Computed values

r2SCAN gives monoclinic Nb2S5 [C2/c, monoclinic] a mean distance d_avg of the 6 nearest atoms from the Nb site of 2.538 Å.

PBEsol gives monoclinic Mg2NbO3 [C2/m, monoclinic] a mean distance d_avg of the 6 nearest atoms from the Nb site of 2.278 Å.